Computed values

isolated neutral Mn–Ir atom pair, lowest-energy state found, zero impact parameter, as a function of c.m. collision energy | scalar-relativistic r2SCAN (remark: not checked against measurements; lacks spin-orbit coupling, which matters here) | turning-point distance for a collision energy of 1 eV: 1.683 Å | turning-point distance for a collision energy of 3 eV: 1.609 Å | turning-point distance for a collision energy of 10 eV: 1.462 Å | turning-point distance for a collision energy of 30 eV: 1.281 Å | turning-point distance for a collision energy of 100 eV: 1.060 Å
isolated neutral Rh–Ta atom pair, lowest-energy state found, zero impact parameter, as a function of c.m. collision energy | scalar-relativistic MP2 (remark: not checked against measurements; lacks spin-orbit coupling, which matters here; less sure, as one determinant describes the pair poorly) | turning-point distance for a collision energy of 100 eV: 1.146 Å
an isolated pair of neutral Ar and Co atoms, lowest electronic state found, head-on collision, by centre-of-mass energy | scalar-relativistic MP2 (remark: not checked against measurements; less sure, as one determinant describes the pair poorly; far from CCSD(T), as second order isn't enough) | turning-point distance for a collision energy of 10 eV: 1.423 Å
an isolated pair of neutral Zr and Ru atoms, lowest electronic state found, head-on collision, by centre-of-mass energy | scalar-relativistic CCSD(T) (remark: not checked against measurements; less sure, as one determinant describes the pair poorly) | turning-point distance for a collision energy of 1 eV: 1.584 Å | turning-point distance for a collision energy of 3 eV: 1.548 Å | turning-point distance for a collision energy of 10 eV: 1.458 Å | turning-point distance for a collision energy of 30 eV: 1.316 Å | turning-point distance for a collision energy of 100 eV: 1.109 Å | turning-point distance for a collision energy of 3000 eV: 0.4753 Å
an isolated pair of neutral Ga and Xe atoms, lowest electronic state found, head-on collision, by centre-of-mass energy | scalar-relativistic MP2 (remark: not checked against measurements) | turning-point distance for a collision energy of 1 eV: 2.488 Å | turning-point distance for a collision energy of 3 eV: 2.162 Å | turning-point distance for a collision energy of 10 eV: 1.798 Å | turning-point distance for a collision energy of 30 eV: 1.479 Å | turning-point distance for a collision energy of 100 eV: 1.153 Å | turning-point distance for a collision energy of 300 eV: 0.900 Å
an isolated pair of neutral Zn and Zr atoms, lowest electronic state found, head-on collision, by centre-of-mass energy | scalar-relativistic PBE0 (remark: not checked against measurements) | turning-point distance for a collision energy of 1000 eV: 0.607 Å | turning-point distance for a collision energy of 3000 eV: 0.4271 Å
an isolated pair of neutral He and Ti atoms, lowest electronic state found, head-on collision, by centre-of-mass energy | scalar-relativistic CCSD(T) (remark: not checked against measurements) | turning-point distance for a collision energy of 1 eV: 1.747 Å | turning-point distance for a collision energy of 3 eV: 1.369 Å | turning-point distance for a collision energy of 10 eV: 1.081 Å | turning-point distance for a collision energy of 30 eV: 0.817 Å | turning-point distance for a collision energy of 100 eV: 0.548 Å | turning-point distance for a collision energy of 300 eV: 0.3669 Å
an isolated pair of neutral Cl and Sc atoms, lowest electronic state found, head-on collision, by centre-of-mass energy | scalar-relativistic ωB97M-V (remark: not checked against measurements) | turning-point distance for a collision energy of 1 eV: 1.664 Å | turning-point distance for a collision energy of 3 eV: 1.602 Å | turning-point distance for a collision energy of 10 eV: 1.455 Å | turning-point distance for a collision energy of 30 eV: 1.238 Å | turning-point distance for a collision energy of 100 eV: 0.947 Å | turning-point distance for a collision energy of 300 eV: 0.711 Å
an isolated pair of neutral S and Cu atoms, lowest electronic state found, head-on collision, by centre-of-mass energy | scalar-relativistic r2SCAN (remark: not checked against measurements) | turning-point distance for a collision energy of 1000 eV: 0.4804 Å | turning-point distance for a collision energy of 3000 eV: 0.3218 Å
isolated neutral Si–Os atom pair, lowest-energy state found, zero impact parameter, as a function of c.m. collision energy | scalar-relativistic ωB97M-V (remark: not checked against measurements; lacks spin-orbit coupling, which matters here) | turning-point distance for a collision energy of 1 eV: 1.669 Å | turning-point distance for a collision energy of 3 eV: 1.608 Å | turning-point distance for a collision energy of 10 eV: 1.474 Å | turning-point distance for a collision energy of 30 eV: 1.282 Å | turning-point distance for a collision energy of 100 eV: 1.031 Å | turning-point distance for a collision energy of 300 eV: 0.801 Å
isolated neutral Sc–La atom pair, lowest-energy state found, zero impact parameter, as a function of c.m. collision energy | scalar-relativistic MP2 (remark: not checked against measurements) | turning-point distance for a collision energy of 1 eV: 1.986 Å | turning-point distance for a collision energy of 3 eV: 1.880 Å | turning-point distance for a collision energy of 10 eV: 1.684 Å | turning-point distance for a collision energy of 100 eV: 1.129 Å | turning-point distance for a collision energy of 300 eV: 0.865 Å | turning-point distance for a collision energy of 1000 eV: 0.610 Å
isolated neutral Tc–Au atom pair, lowest-energy state found, zero impact parameter, as a function of c.m. collision energy | scalar-relativistic Hartree-Fock (remark: not checked against measurements) | turning-point distance for a collision energy of 1000 eV: 0.737 Å | turning-point distance for a collision energy of 3000 eV: 0.539 Å